ωB97M-V//ωB97X-D3(BJ) gives the gas-phase abstraction Rh(cod)Cp + H → Rh(cyclo[CH2CH2CHCHCH2CHCHCH])Cp + H2 (cod: 1,5-cyclooctadiene) an Eckart tunneling coefficient of the highest-lying transition state at 100 °C of 2.9, an Eckart tunneling coefficient of the highest-lying transition state at 200 °C of 2, an Eckart tunneling coefficient of the highest-lying transition state at 300 °C of 1.6 and an Eckart tunneling coefficient of the highest-lying transition state at 400 °C of 1.4.

ωB97M-V//ωB97X-D3(BJ) gives the gas-phase oxidative addition Rh(CH2CHCH2)(CO)2 + SiH2Cl2 → RhH(CH2CHCH2)(SiHCl2)(CO)2 an Eckart tunneling coefficient of the highest-lying transition state at 100 °C of 1, an Eckart tunneling coefficient of the highest-lying transition state at 200 °C of 1, an Eckart tunneling coefficient of the highest-lying transition state at 300 °C of 1 and an Eckart tunneling coefficient of the highest-lying transition state at 400 °C of 1.

ωB97M-V//ωB97X-D3(BJ) predicts that the gas-phase reaction Al(CH3)3 + Si(NH2)(OSiH3)3 → Al(NHSi(OSiH3)3)(CH3)2 + CH4 (second reactant: a molecular model of an amino group on oxide; surface modeled: silicon oxynitride) has an Eckart tunneling coefficient of the highest-lying transition state at 100 °C of 2.6, an Eckart tunneling coefficient of the highest-lying transition state at 200 °C of 1.8, an Eckart tunneling coefficient of the highest-lying transition state at 300 °C of 1.5 and an Eckart tunneling coefficient of the highest-lying transition state at 400 °C of 1.4.

ωB97M-V//ωB97X-D3(BJ) predicts that the gas-phase abstraction Ru(EtCp)2 + CH3 → Ru(cyclo[C(CH2CH2)CHCHCHCH])(EtCp) + CH4 has an Eckart tunneling coefficient of the highest-lying transition state at 100 °C of 13, an Eckart tunneling coefficient of the highest-lying transition state at 200 °C of 4.3, an Eckart tunneling coefficient of the highest-lying transition state at 300 °C of 2.6 and an Eckart tunneling coefficient of the highest-lying transition state at 400 °C of 2.

ωB97M-V//ωB97X-D3(BJ) predicts that the gas-phase reaction SiCl(CH3)3 + SiH3OSiOSiH3 → Si(CH3)3(SiCl(OSiH3)2) (second reactant: a molecular model of a twofold Si, which is a silylene; surface modeled: silica) has an Eckart tunneling coefficient of the highest-lying transition state at 100 °C of 1, an Eckart tunneling coefficient of the highest-lying transition state at 200 °C of 1, an Eckart tunneling coefficient of the highest-lying transition state at 300 °C of 1 and an Eckart tunneling coefficient of the highest-lying transition state at 400 °C of 1.

ωB97M-V//ωB97X-D3(BJ) gives the gas-phase silylation Ti(N(CH3)2)3Cp + SiH4 → Ti(N(CH3)2)3(SiH3) + CpH an Eckart tunneling coefficient of the highest-lying transition state at 100 °C of 1.8, an Eckart tunneling coefficient of the highest-lying transition state at 200 °C of 1.4, an Eckart tunneling coefficient of the highest-lying transition state at 300 °C of 1.3 and an Eckart tunneling coefficient of the highest-lying transition state at 400 °C of 1.2.

ωB97M-V//ωB97X-D3(BJ) predicts that the gas-phase reaction Hf(N(CH3)2)4 + Si(NH2)4 → Hf(NHSi(NH2)3)(N(CH3)2)3 + HN(CH3)2 (second reactant: a molecular model of an amino group; surface modeled: silicon nitride) (remark: another of the model's groups binds in the highest saddle, which may lie too low) has an Eckart tunneling coefficient of the highest-lying transition state at 100 °C of 1, an Eckart tunneling coefficient of the highest-lying transition state at 200 °C of 1, an Eckart tunneling coefficient of the highest-lying transition state at 300 °C of 1 and an Eckart tunneling coefficient of the highest-lying transition state at 400 °C of 1.

ωB97M-V//ωB97X-D3(BJ) predicts that the homogeneous gas-phase protolytic reaction between MoO2I2 and HCl producing MoO2ClI and HI has an Eckart tunneling coefficient of the highest-lying transition state at 100 °C of 1.3, an Eckart tunneling coefficient of the highest-lying transition state at 200 °C of 1.2, an Eckart tunneling coefficient of the highest-lying transition state at 300 °C of 1.1 and an Eckart tunneling coefficient of the highest-lying transition state at 400 °C of 1.1.

ωB97M-V//ωB97X-D3(BJ) predicts that the ligand redistribution SiBr4(g) + AlH3(g) → SiHBr3(g) + AlH2Br(g) has an Eckart tunneling coefficient of the highest-lying transition state at 100 °C of 1, an Eckart tunneling coefficient of the highest-lying transition state at 200 °C of 1, an Eckart tunneling coefficient of the highest-lying transition state at 300 °C of 1 and an Eckart tunneling coefficient of the highest-lying transition state at 400 °C of 1.

ωB97M-V//ωB97X-D3(BJ) predicts that the gas-phase silylation Ru(CH3)Cp(CO)2 + SiH4 → Ru(SiH3)(CH3)(CO)2 + CpH has an Eckart tunneling coefficient of the highest-lying transition state at 100 °C of 1, an Eckart tunneling coefficient of the highest-lying transition state at 200 °C of 1, an Eckart tunneling coefficient of the highest-lying transition state at 300 °C of 1 and an Eckart tunneling coefficient of the highest-lying transition state at 400 °C of 1.

ωB97M-V//ωB97X-D3(BJ) gives the gas-phase reaction HfCpCl3 + Si(OSiH3)3 → HfCpCl2 + SiCl(OSiH3)3 (second reactant: a molecular model of an E′ centre, which is a threefold Si with an unpaired electron; surface modeled: silica) an Eckart tunneling coefficient of the highest-lying transition state at 100 °C of 1, an Eckart tunneling coefficient of the highest-lying transition state at 200 °C of 1, an Eckart tunneling coefficient of the highest-lying transition state at 300 °C of 1 and an Eckart tunneling coefficient of the highest-lying transition state at 400 °C of 1.

ωB97M-V//ωB97X-D3(BJ) predicts that the ligand redistribution BCl3(g) + SiH4(g) → BHCl2(g) + SiH3Cl(g) has an Eckart tunneling coefficient of the highest-lying transition state at 100 °C of 1.1, an Eckart tunneling coefficient of the highest-lying transition state at 200 °C of 1, an Eckart tunneling coefficient of the highest-lying transition state at 300 °C of 1 and an Eckart tunneling coefficient of the highest-lying transition state at 400 °C of 1.